First-principles data

| Crystal | Symmetry | System | Method | Remark | Result |
|---|---|---|---|---|---|
| hydrogen-passivated Ge(100)-2×1 surface with one hydrogen atom on each dimer atom | - | etch step (*Ge)2(*GeH)GeF + F2(g) → (*Ge)2GeF2 + *GeHF (F2 breaking the Ge-Ge dimer bond), computational cell spanning 1.28 nm² in the surface plane | rev-vdW-DF2//r2SCAN+rVV10 | not checked against measurements | reaction energy (from the separated reactants to the product) -6.29 eV |
| F-terminated monoclinic HfO2(001) (7.6 bridging F/nm²) | - | Ru atom (bonded to 10 C) of intact adsorbed Ru(EtCp)2, surface concentration Γ = 0.95 nm⁻² | HSE06 ΔSCF on r2SCAN+rVV10 geometries | its lab check passed, but had no case like this; one of several forms of this termination; the surface is metastable, as it has a lower form; its calibration, in a metal, may not carry over; less sure for a transition metal in a compound | core-level Ru 3d5/2 binding energy (from the vacuum level of the adsorbate-free surface, calibrated to one measured line) 285.55 eV |
| Si0.5Ge0.5(100)-2×1 with one H saturating the dangling bond of each dimer atom | - | etch step (*Si)GeF3 + HF(g) → *SiH + GeF4(g) (HF breaking the last Ge-Si back bond; once the site has reacted with 2 HF), Ge site with initial Ge-F bond lengths of 1.73, 1.75 and 1.75 Å and Ge-Si of 2.39 Å, cleavage of the 2.39 Å bond, 1.22 nm² surface cell | HSE06-D3(BJ)//r2SCAN+rVV10 | r2SCAN+rVV10 missed its lab check on barriers; one random arrangement of the alloy | activation barrier (from the adsorbed state) 2.29 eV; transition-state energy (relative to the separated reactants) 1.91 eV |
| fluorinated (-111) surface of monoclinic ZrO2 with 18.0 F atoms per nm² | - | top Zr atom (originally bonded to 6 F; already out on the surface, 6.4 Å from its lattice site) carrying 2 Br (the surface has 2 F fewer), on a reconstructed surface, cell area 1.33 nm² | r2SCAN+rVV10 | the surface has many rebuilt forms, and lower ones may exist; the surface is metastable, as it has a lower form | Bader charge of the Zr atom 2.58 e; total Bader charge of the ligands -1.13 e; outward displacement of the Zr atom 0.00 Å; length of the Zr atom's shortest bond to the surface 2.21 Å; number of the Zr atom's remaining bonds to the surface 3 |
| gaseous Ru(PhEt)(chd) | - | name: (1,3-cyclohexadiene)(ethylbenzene)ruthenium | binary-encounter-Bethe (BEB) theory on G0W0 levels//ωB97X-D3(BJ) | not checked against measurements | peak total electron-impact ionization cross section 45.2 Å²; electron energy at the peak of the ionization cross section 70 eV |
| the reaction 1/2 [Cu(iPr-amd)]2(g) + 7/6 AlI3(g) → Cu(s) + 7/6 AlI(g) + CH3CH(CH3)NCHCH3(g) + 2/3 CH2CCH2(g) + HCN(g) + 7/3 HI(g) | - | iPr-amd: N,N'-diisopropylacetamidinate | ωB97M(2) with measured sublimation enthalpies | the same calculation in ωB97M-V missed its lab check | reaction enthalpy at 298 K 7.33 eV |
| amorphous In-Ga-Zn oxide (In:Ga:Zn = 5:1:6) | - | O atom (bonded to 3 In; 3.34 Å from the defect) at two interstitial H from a split H2 (charge 0; as one H on metal and a hydroxyl; the metals nearest to either H are Zn at 1.7 Å, Zn at 1.8 Å, In at 2.7 Å, Zn at 2.7 Å and Zn at 2.7 Å) | r2SCAN | not checked against measurements; a learned potential made the glass; with the core hole its sign may differ | initial-state O 1s binding-energy shift (relative to its element's mean in the defect-free film) -0.04 eV; initial-state O 1s binding-energy shift (relative to the same atom without the defect) 0.07 eV |
| zincblende boron monoarsenide | - | vanadium-on-boron substitution, global-minimum configuration found for each charge state | DD-r2SCAN | not checked against measurements | relaxation volume (charge -1, Fermi level at the valence band top) 12.3 Å³; relaxation volume (charge -1, Fermi level at the conduction band bottom) 13.3 Å³; slope of the formation energy with tensile biaxial strain in the (001) plane (charge -1, Fermi level at the valence band top) -171 meV/%; slope of the formation energy with tensile strain under uniaxial stress along [110] (charge -1, Fermi level at the valence band top, minimum over orientations) -86 meV/%; slope of the formation energy with tensile strain under uniaxial stress along [110] (charge -1, Fermi level at the valence band top, maximum over orientations) -82 meV/% |
| gallium monoarsenide | - | O_As-H_i associate, charge +2, Cs symmetry, atom: the defect's O, with 1 H and 2 Ga as neighbours | r2SCAN | - | on-site force constant (stiffest axis, with all other atoms held) 48.3 eV/Å²; on-site force constant (middle axis, with all other atoms held) 8.66 eV/Å²; on-site force constant (softest axis, with all other atoms held) 4.06 eV/Å² |
| an intermediate of the gas-phase ligand exchange Hf(N(CH3)2)4 + AlCl3 → Hf(N(CH3)2)3Cl + Al(N(CH3)2)Cl2 | - | singlet, with both the old and the new bonds | PBE0-D3(BJ)//ωB97X-D3(BJ) | not checked against measurements | enthalpy at 298 K relative to the separated reactants -210.3 kJ/mol |
| Ru(0001) fully covered with fcc-site H | - | N atom (in C8H22N2Si; bonded to H, C and Si) of reacted SiH2(NHtBu)2 (turned into C8H23N2Si (with H from the slab, on Ru)), surface concentration Γ = 0.63 nm⁻² | r2SCAN on r2SCAN+rVV10 geometries | other products may be lower | Bader charge of N (ground state) -1.58 e; Bader charge of N (with the core hole, counting its charge) -1.39 e; adsorbate's gain of Bader electrons with the core hole (which overstates the charge transfer) 0.51 |
| adsorbate-free TiN(100) | - | one impact of a neutral 5 eV H atom, perpendicular impact aimed 0.1 Å from the highest Ti atom, trajectory 0.10 Å from an Ti 0.2 Å deep and 0.10 Å from an N 2.2 Å deep, slab temperature 0 K, depth increasing into the slab from zero at the host's highest atom, negative above it | r2SCAN molecular dynamics | one trajectory, not a mean; leaves out the loss to the electrons, which may be larger | gain in potential energy (at 0.3 fs) -0.69 eV; gain in potential energy (at 2.1 fs) -1.42 eV; gain in potential energy (at 3.9 fs) -1.51 eV; gain in potential energy (at 6.1 fs) 4.88 eV; gain in potential energy (at 7.1 fs) 2.39 eV; gain in potential energy (at 9.2 fs) -1.74 eV |
| bare Mo(110) | - | C atom (in C10H9Ni; bonded to H, 2 C and Ni; one of 4 alike) of reacted NiCp2 (split into C10H9Ni (on Mo) and H (on Mo)), coverage 0.89 per nm² | PBEsol ΔSCF on r2SCAN+rVV10 geometries | its lab check passed, but had no case like this; other products may be lower | core-level C 1s binding energy (from the Fermi level, calibrated to one measured line) 284.24 eV |
| amorphous In-Zn-O with In:Zn = 1:3 | - | Zn atom (bonded to 4 O; 3.11 Å from the defect) at interstitial H (charge -1; as H on metal; nearest metals Zn at 1.5 Å, Zn at 1.8 Å, Zn at 2.1 Å, Zn at 2.7 Å and Zn at 3.1 Å) | LAK on r2SCAN geometries | such values missed their lab check; a learned potential made the glass; usually not the lowest form at this charge; the sign means little, as η is near 1 | quadrupole coupling C_Q of ⁶⁷Zn 14.7 MHz |
| amorphous In-Zn-O with In:Zn = 2:1 | - | In atom (neighbours O at 2.14, 2.14, 2.15, 2.20, 2.29 and 2.31 Å; nearest metal Zn at 2.98 Å; 2.65 Å from the defect) at interstitial H (charge +1; as a hydroxyl; nearest metals Zn at 2.4 Å, In at 2.5 Å, In at 2.6 Å, In at 2.7 Å and Zn at 2.8 Å) | r2SCAN ΔSCF | not checked against measurements; a learned potential made the glass; without the cell's charged background, about 0.2 eV higher per unit of positive charge | core-level In 3d binding-energy shift (relative to its element's mean in the defect-free film) 0.10 eV |
| oxygen vacancy near the GeO2/Ge(001) interface | - | 4.8 Å from interface 1 in a-GeO2, coordinated by 2 Ge | HSE06 | one site in one model; this method missed its lab check | effective correlation energy U (charge 0) 1.71 eV |
| MoSi2 | I4/mmm | dissolved In, rich limits set by the pure elements or spontaneous vacancies, ignoring other compounds | RPBE on r2SCAN geometries | not checked against measurements; may not be converged with the cell's size; a lower, disordered structure isn't counted; this route is in doubt | equilibrium activation energy of diffusion as an interstitial, from its most stable site (Mo-rich) 7.40 eV; equilibrium activation energy of diffusion as an interstitial, from its most stable site (Si-rich) 6.71 eV |
| gas-phase abstraction MoH2(EtCp)2 + CH3 → MoH2(cyclo[C(CH2CH2)CHCHCHCH])(EtCp) + CH4 | - | - | transition-state theory with Eckart tunneling on PW6B95-D3(BJ)//ωB97X-D3(BJ) | not checked against measurements | log10 of the rate constant in cm³ molecule⁻¹ s⁻¹ (100 °C, high-pressure limit) -19.2; log10 of the rate constant in cm³ molecule⁻¹ s⁻¹ (200 °C, high-pressure limit) -18.2; log10 of the rate constant in cm³ molecule⁻¹ s⁻¹ (300 °C, high-pressure limit) -17.4; log10 of the rate constant in cm³ molecule⁻¹ s⁻¹ (400 °C, high-pressure limit) -16.8 |
| ordered Mg0.5Zn0.5O | Pmc2_1, No. 26 | F_i center, ordered phase of the alloy | DD-RSH-CAM | a lower state may be missing; this method missed its lab check | lowest stable charge -1 e |
| (001)-oriented polar orthorhombic Hf0.5Zr0.5O2 (space group Pca2_1) between short-circuited titanium-terminated TiN(111) electrodes | - | film: 8 cation layers of ordered alloy, electrodes: rock-salt TiN strained to film, model: abrupt and single-domain, P reference: cubic fluorite, top interface: 1/2 H added per outermost cation, P direction: away from top | r2SCAN+rVV10 | not checked against measurements; the film became distorted at an interface | out-of-plane electric field in the film (negative if it opposes the polarization) -3.4 MV/cm |
| substitutional beryllium on an tantalum site in a-Ir45Ta55 | - | averaged over the different sites | r2SCAN | not checked against measurements; a learned potential made the glass; only 2 sites gave a value; sites were chosen for an easy hop of the host's atom | binding energy to a neighbouring Ta vacancy (positive if they attract) -0.90 eV; barrier to hop into a neighbouring Ta vacancy 0.43 eV |
| pre-reactive complex for gas-phase ligand exchange between HfH3Cl and AlH3 to form HfH4 and AlH2Cl | - | in the singlet electronic state | ωB97X-D3(BJ) | - | Hf-Cl distance (bond that the reaction breaks) 2.34 Å; Hf-Cl Mayer bond order (bond that the reaction breaks) 1.12; Al-H distance (bond that the reaction breaks) 1.67 Å; Al-H Mayer bond order (bond that the reaction breaks) 0.58; Hf-H distance (bond that the reaction forms) 2.09 Å; Hf-H Mayer bond order (bond that the reaction forms) 0.37 |
| adsorbate-free RuAl(110) | - | ordered monolayer of the alkyne C14H26 (R-C≡CH → RCC* + ½ H2, R = dodecyl), 3.19 × 10¹⁴ molecules/cm², 2 per cell | r2SCAN+rVV10 on rev-vdW-DF2 geometries | this kind of calculation missed its lab check; r2SCAN+rVV10's magnetism here may be an artefact; such changes were mostly too negative | change in work function on coating -1.10 eV |
| Zn2SnO4 (P4122) with Si replacing 12.5% of the Zn atoms, i.e. 3.1×10²¹ Si atoms per cm³ | - | periodically repeated neutral dopants, site with 4 O neighbors and point symmetry 1, r2SCAN lattice constants of the pristine host, no SOC | HSE06 on r2SCAN geometries | not checked against measurements; the host is distorted throughout the cell | shift of the valence band edge on doping (aligned at the host's cores) -0.017 eV; spectral weight kept by the valence band edge 60 %; share of the valence band edge on Si 0.1 % |
| clean Si(111)-2×2 with adatoms | - | reaction In(CH3)3(g) → In(CH3)2* + CH3* (dissociative adsorption; In(CH3)2 goes to the Si rest atom and CH3 to the Si adatom) at an adatom and the nearest rest atom (bare Si and bare Si), 1.54 nm² cell | r2SCAN+rVV10 | not checked against measurements | adsorption energy before reaction (negative if bound) -1.17 eV; reaction energy (from the separated reactants to the product) -2.87 eV |
| initially bare Si-Co-Si-trilayer-terminated CoSi2(111) after adsorption of 0.9 O per nm² | - | reaction 1/2 O2(g) → O(surface), simulation cell with a 1.10 nm² cross-section parallel to the surface | r2SCAN+rVV10 | not checked against measurements | mean reaction energy (from zero up to this coverage) -2.71 eV |
| As dangling-bond centre with one As, one Ga and one In neighbour near the interface of Al2O3 and As-terminated In0.5Ga0.5As(001) | - | 1.4 Å into the In0.5Ga0.5As from interface 2, the lower As-terminated (001) face of In0.5Ga0.5As against Al2O3, total charge 0, reaction: among the atoms of As-H + HF, a step that breaks As-H, As-H and Al-F and forms As-F and H-H | HSE06 | one path at one site in one model; a more direct path may be much lower; an end point may not be fully relaxed; more than one step, with one saddle converged; not checked against measurements | forward barrier 2.27 eV |
| rhombohedral lanthanum aluminium oxide | R-3c, No. 167 | Sr_La center, charge -1, atom: O with 2 Al at 1.89 Å, 1 Sr at 2.58 Å and 3 La at 2.66 to 2.78 Å, 2.6 Å from the defect | PBEsol ΔSCF on r2SCAN geometries | such values missed their lab check | core-level O 1s binding-energy shift (relative to the perfect crystal) -0.21 eV |
| In-Ga-Zn oxide (amorphous, 2:1:2 metal atomic ratio) | - | In atom (bonded to 5 O; 3.65 Å from the defect) at an O vacancy with one H 3.2 Å away (charge -1; as H on metal; the missing O was bonded to 1 In, 1 Ga and 2 Zn; the metals nearest to the vacant site are Ga at 1.5 Å, In at 1.9 Å, Zn at 2.2 Å, In at 3.0 Å and In at 3.6 Å) | r2SCAN | not checked against measurements; a learned potential made the glass; metals trap two of the electrons, and in HSE06 such forms are almost never as stable as charge +1; without the cell's charged background, about 0.2 eV higher per unit of positive charge; with the core hole its sign may differ | initial-state In 1s binding-energy shift (relative to its element's mean in the defect-free film) 0.27 eV; initial-state In 1s binding-energy shift (relative to the same atom without the defect) 0.07 eV |
| OH-terminated α-cristobalite SiO2(101) with 4.9 single Si-OH groups per nm² | - | band of the O-H stretch of OH bonded to Hf (the 3rd highest in wavenumber of 3 such; one mode per cell) at the reacting site before the step Hf-O-H* + Zr(NMe2)4 → Hf-O-Zr(NMe2)3* + HNMe2 (earlier: HfCl4 binds at O-H and loses Cl as HCl, then H2O replaces the grafted group's Cl with OH, releasing HCl (three times)), cell covering 1.6 square nanometres | r2SCAN+rVV10 | such values missed their lab check in r2SCAN+rVV10 | harmonic wavenumber 3807 cm-1; anharmonic wavenumber (Morse estimate) 3623 cm-1; harmonic wavenumber with D in place of H 2771 cm-1 |
| amorphous In-Ga-Zn oxide (In:Ga:Zn = 2:1:1) | - | Ga atom (bonded to 4 O; 3.81 Å from the defect) at interstitial H (charge -1; as a hydroxyl; nearest metals Ga at 2.2 Å, Zn at 2.3 Å, In at 2.4 Å, In at 3.0 Å and In at 3.0 Å) | LAK on r2SCAN geometries | such values missed their lab check; a learned potential made the glass; it may ionize in a larger cell; metals trap two of the electrons, and in HSE06 such forms are almost never as stable as charge +1 | quadrupole coupling C_Q of ⁷¹Ga -17.1 MHz |
| reaction Ti(N(CH3)2)2Cl2* → Ti(N(CH3)2)2Cl* + Cl* on Al-terminated Al3Ti(110) precovered with 2.9 N(CH3)2 per nm² | - | 1.4 nm² of surface per periodic cell | RPBE//rev-vdW-DF2 | the barrier may be too high, as the path starts above the reactants' lowest state; the program warned about an electronic state; the layer rearranges into a higher form than its reference, and a lower one may exist | energy of the transition state relative to the gas-phase reactant 2.97 eV; energy of the transition state less that on the clean surface, both relative to the gas 2.74 eV |